When AgNi5Sc6 (Cmmm, No. 65) is calculated with DFT (r2SCAN), the worst-axis ρ0λ is 8.94 ×10⁻¹⁶ Ω m². We ran DFT (r2SCAN) on GaIn2Zn (P4/mmm, No. 123) and found that its worst-axis ρ0λ is 7.64 ×10⁻¹⁶ Ω m². When Ga4Rh5Mn (P4/mmm, No. 123) is calculated with DFT (r2SCAN), the worst-axis ρ0λ is 29.9 ×10⁻¹⁶ Ω m² and the spin polarization of the current is 19 %. We ran DFT (r2SCAN) on AlAuZr (P-62m, No. 189) and found that its worst-axis ρ0λ is 108 ×10⁻¹⁶ Ω m². We ran DFT (r2SCAN) on PtIrKGe2 (I-4m2, No. 119) and found that its worst-axis ρ0λ is 82.3 ×10⁻¹⁶ Ω m². When Sn3La5 (P63/mcm, No. 193) is calculated with DFT (r2SCAN), the worst-axis ρ0λ is 113 ×10⁻¹⁶ Ω m² and the spin polarization of the current is 76 %. We ran DFT (r2SCAN) on Mg2Sc13 (P-1, No. 2) and found that its worst-axis ρ0λ is 39.3 ×10⁻¹⁶ Ω m² and its spin polarization of the current is 17 %. When Pd4Y3Ge4 (Immm, No. 71) is calculated with DFT (r2SCAN), the worst-axis ρ0λ is 19.5 ×10⁻¹⁶ Ω m². When Ga4PdNiSr2 (Amm2, No. 38) is calculated with DFT (r2SCAN), the worst-axis ρ0λ is 25.1 ×10⁻¹⁶ Ω m². We ran DFT (r2SCAN) on Zn3Ir2Ba (Cmcm, No. 63) and found that its worst-axis ρ0λ is 50.3 ×10⁻¹⁶ Ω m². We ran DFT (r2SCAN) on Sc6NS5 (C2/m, No. 12) and found that its worst-axis ρ0λ is 21.0 ×10⁻¹⁶ Ω m². We ran DFT (r2SCAN) on Au5Pd5La2 (Pmmm, No. 47) and found that its worst-axis ρ0λ is 22.2 ×10⁻¹⁶ Ω m². When AlAg2SrSe4 (I222, No. 23) is calculated with r2SCAN+rVV10, the worst-axis ρ0λ is 50.3 ×10⁻¹⁶ Ω m². When hexagonal close-packed Lu is calculated with DFT (r2SCAN), the worst-axis ρ0λ is 19.0 ×10⁻¹⁶ Ω m² and the spin polarization of the current is -2 %. When Mn2Rb3S4 (C2/c, No. 15) is calculated with r2SCAN+rVV10, the worst-axis ρ0λ is 310 ×10⁻¹⁶ Ω m². When ScZrCS (P-6m2) is calculated with DFT (r2SCAN), the worst-axis ρ0λ is 79.8 ×10⁻¹⁶ Ω m².